Calculated properties

scalar-relativistic CCSD(T) predicts that the isolated neutral B–Hf diatomic system (lowest electronic state found, head-on collision, by centre-of-mass energy) (remark: not checked against measurements; lacks spin-orbit coupling, which matters here) has a minimum approach distance at an energy of 3 eV of 1.459 Å, a minimum approach distance at an energy of 30 eV of 1.052 Å, a minimum approach distance at an energy of 100 eV of 0.818 Å and a minimum approach distance at an energy of 300 eV of 0.609 Å. scalar-relativistic Hartree-Fock predicts that the isolated neutral P–Kr diatomic system (lowest electronic state found, head-on collision, by centre-of-mass energy) (remark: not checked against measurements) has a minimum approach distance at an energy of 1000 eV of 0.518 Å and a minimum approach distance at an energy of 3000 eV of 0.3398 Å. scalar-relativistic ωB97M-V predicts that the isolated neutral Ti–Zr diatomic system (lowest electronic state found, head-on collision, by centre-of-mass energy) (remark: not checked against measurements) has a minimum approach distance at an energy of 1000 eV of 0.573 Å and a minimum approach distance at an energy of 3000 eV of 0.3938 Å. scalar-relativistic MP2 gives the isolated neutral Ne–Lu diatomic system (lowest electronic state found, head-on collision, by centre-of-mass energy) (remark: not checked against measurements; less sure, as one determinant describes the pair poorly) a minimum approach distance at an energy of 100 eV of 0.932 Å. scalar-relativistic PBE0 gives an isolated pair of neutral Mn and Hg atoms (lowest electronic state found, head-on collision, by centre-of-mass energy) (remark: not checked against measurements) a minimum approach distance at an energy of 1 eV of 2.314 Å, a minimum approach distance at an energy of 3 eV of 2.044 Å, a minimum approach distance at an energy of 10 eV of 1.732 Å, a minimum approach distance at an energy of 30 eV of 1.444 Å, a minimum approach distance at an energy of 100 eV of 1.129 Å and a minimum approach distance at an energy of 300 eV of 0.879 Å. scalar-relativistic PBE0 gives the isolated neutral Nb–Xe diatomic system (lowest electronic state found, head-on collision, by centre-of-mass energy) (remark: not checked against measurements) a minimum approach distance at an energy of 1000 eV of 0.710 Å and a minimum approach distance at an energy of 3000 eV of 0.508 Å. scalar-relativistic PBE0 predicts that the isolated neutral C–Cl diatomic system (lowest electronic state found, head-on collision, by centre-of-mass energy) (remark: not checked against measurements) has a minimum approach distance at an energy of 1 eV of 1.228 Å, a minimum approach distance at an energy of 3 eV of 1.183 Å, a minimum approach distance at an energy of 10 eV of 1.082 Å, a minimum approach distance at an energy of 30 eV of 0.935 Å, a minimum approach distance at an energy of 100 eV of 0.727 Å and a minimum approach distance at an energy of 300 eV of 0.4946 Å. scalar-relativistic CCSD(T) predicts that the isolated neutral Ca–Rh diatomic system (lowest electronic state found, head-on collision, by centre-of-mass energy) (remark: not checked against measurements; less sure, as one determinant describes the pair poorly) has a minimum approach distance at an energy of 1 eV of 1.693 Å and a minimum approach distance at an energy of 3 eV of 1.608 Å. scalar-relativistic LDA gives the isolated neutral O–S diatomic system (lowest electronic state found, head-on collision, by centre-of-mass energy) (remark: not checked against measurements) a minimum approach distance at an energy of 1000 eV of 0.3292 Å and a minimum approach distance at an energy of 3000 eV of 0.1993 Å. scalar-relativistic r²SCAN gives the isolated neutral Si–Mo diatomic system (lowest electronic state found, head-on collision, by centre-of-mass energy) (remark: not checked against measurements) a minimum approach distance at an energy of 1000 eV of 0.520 Å and a minimum approach distance at an energy of 3000 eV of 0.3488 Å. scalar-relativistic Hartree-Fock gives an isolated pair of neutral As and Ru atoms (lowest electronic state found, head-on collision, by centre-of-mass energy) (remark: not checked against measurements) a minimum approach distance at an energy of 3 eV of 1.874 Å, a minimum approach distance at an energy of 10 eV of 1.626 Å, a minimum approach distance at an energy of 30 eV of 1.384 Å, a minimum approach distance at an energy of 100 eV of 1.117 Å, a minimum approach distance at an energy of 300 eV of 0.870 Å and a minimum approach distance at an energy of 1000 eV of 0.626 Å. scalar-relativistic CCSD(T) predicts that the isolated neutral H–Hf diatomic system (lowest electronic state found, head-on collision, by centre-of-mass energy) (remark: not checked against measurements; lacks spin-orbit coupling, which matters here) has a minimum approach distance at an energy of 1 eV of 1.238 Å, a minimum approach distance at an energy of 3 eV of 1.149 Å, a minimum approach distance at an energy of 10 eV of 0.971 Å, a minimum approach distance at an energy of 30 eV of 0.761 Å and a minimum approach distance at an energy of 100 eV of 0.539 Å. scalar-relativistic PBE0 gives an isolated pair of neutral N and Zn atoms (lowest electronic state found, head-on collision, by centre-of-mass energy) (remark: not checked against measurements) a minimum approach distance at an energy of 1 eV of 1.586 Å, a minimum approach distance at an energy of 3 eV of 1.418 Å, a minimum approach distance at an energy of 10 eV of 1.213 Å, a minimum approach distance at an energy of 30 eV of 0.998 Å, a minimum approach distance at an energy of 100 eV of 0.749 Å and a minimum approach distance at an energy of 300 eV of 0.551 Å. scalar-relativistic ωB97M-V gives an isolated pair of neutral K and Tl atoms (lowest electronic state found, head-on collision, by centre-of-mass energy) (remark: not checked against measurements) a minimum approach distance at an energy of 300 eV of 0.880 Å, a minimum approach distance at an energy of 1000 eV of 0.637 Å and a minimum approach distance at an energy of 3000 eV of 0.4466 Å. scalar-relativistic CCSD(T) predicts that the isolated neutral Na–Cl diatomic system (lowest electronic state found, head-on collision, by centre-of-mass energy) (remark: not checked against measurements) has a minimum approach distance at an energy of 1 eV of 1.648 Å, a minimum approach distance at an energy of 3 eV of 1.571 Å, a minimum approach distance at an energy of 10 eV of 1.396 Å, a minimum approach distance at an energy of 30 eV of 1.122 Å, a minimum approach distance at an energy of 100 eV of 0.811 Å and a minimum approach distance at an energy of 300 eV of 0.595 Å. scalar-relativistic ωB97M-V gives the isolated neutral Mg–P diatomic system (lowest electronic state found, head-on collision, by centre-of-mass energy) (remark: not checked against measurements) a minimum approach distance at an energy of 1 eV of 1.899 Å, a minimum approach distance at an energy of 3 eV of 1.735 Å, a minimum approach distance at an energy of 10 eV of 1.465 Å, a minimum approach distance at an energy of 30 eV of 1.134 Å, a minimum approach distance at an energy of 100 eV of 0.817 Å and a minimum approach distance at an energy of 300 eV of 0.597 Å. scalar-relativistic MP2 gives the isolated neutral N–Ta diatomic system (lowest electronic state found, head-on collision, by centre-of-mass energy) (remark: not checked against measurements; less sure, as one determinant describes the pair poorly) a minimum approach distance at an energy of 300 eV of 0.657 Å. scalar-relativistic MP2 predicts that the isolated neutral Fe–Ge diatomic system (lowest electronic state found, head-on collision, by centre-of-mass energy) (remark: not checked against measurements; less sure, as one determinant describes the pair poorly; far from CCSD(T), as second order isn't enough) has a minimum approach distance at an energy of 10 eV of 1.461 Å. scalar-relativistic LDA predicts that the isolated neutral Cl–Zn diatomic system (lowest electronic state found, head-on collision, by centre-of-mass energy) (remark: not checked against measurements) has a minimum approach distance at an energy of 1 eV of 1.615 Å, a minimum approach distance at an energy of 3 eV of 1.539 Å, a minimum approach distance at an energy of 10 eV of 1.384 Å, a minimum approach distance at an energy of 30 eV of 1.180 Å, a minimum approach distance at an energy of 100 eV of 0.915 Å and a minimum approach distance at an energy of 300 eV of 0.699 Å. scalar-relativistic LDA gives an isolated pair of neutral Sb and Au atoms (lowest electronic state found, head-on collision, by centre-of-mass energy) (remark: not checked against measurements) a minimum approach distance at an energy of 1 eV of 1.930 Å, a minimum approach distance at an energy of 3 eV of 1.863 Å, a minimum approach distance at an energy of 10 eV of 1.716 Å, a minimum approach distance at an energy of 30 eV of 1.521 Å, a minimum approach distance at an energy of 100 eV of 1.267 Å and a minimum approach distance at an energy of 300 eV of 1.019 Å. scalar-relativistic CCSD(T) gives the isolated neutral Mo–Ru diatomic system (lowest electronic state found, head-on collision, by centre-of-mass energy) (remark: not checked against measurements) a minimum approach distance at an energy of 300 eV of 0.904 Å, a minimum approach distance at an energy of 1000 eV of 0.679 Å and a minimum approach distance at an energy of 3000 eV of 0.4813 Å. scalar-relativistic Hartree-Fock gives the isolated neutral K–Xe diatomic system (lowest electronic state found, head-on collision, by centre-of-mass energy) (remark: not checked against measurements) a minimum approach distance at an energy of 1 eV of 2.808 Å, a minimum approach distance at an energy of 3 eV of 2.420 Å, a minimum approach distance at an energy of 10 eV of 2.006 Å, a minimum approach distance at an energy of 30 eV of 1.618 Å, a minimum approach distance at an energy of 100 eV of 1.208 Å and a minimum approach distance at an energy of 300 eV of 0.887 Å. scalar-relativistic PBE0 gives the isolated neutral F–Rb diatomic system (lowest electronic state found, head-on collision, by centre-of-mass energy) (remark: not checked against measurements) a minimum approach distance at an energy of 1 eV of 1.551 Å, a minimum approach distance at an energy of 3 eV of 1.483 Å, a minimum approach distance at an energy of 10 eV of 1.323 Å, a minimum approach distance at an energy of 30 eV of 1.103 Å, a minimum approach distance at an energy of 100 eV of 0.863 Å and a minimum approach distance at an energy of 300 eV of 0.658 Å. scalar-relativistic r²SCAN predicts that the isolated neutral F–Na diatomic system (lowest electronic state found, head-on collision, by centre-of-mass energy) (remark: not checked against measurements) has a minimum approach distance at an energy of 1 eV of 1.346 Å, a minimum approach distance at an energy of 3 eV of 1.293 Å, a minimum approach distance at an energy of 10 eV of 1.171 Å, a minimum approach distance at an energy of 30 eV of 0.977 Å, a minimum approach distance at an energy of 100 eV of 0.674 Å and a minimum approach distance at an energy of 300 eV of 0.4781 Å.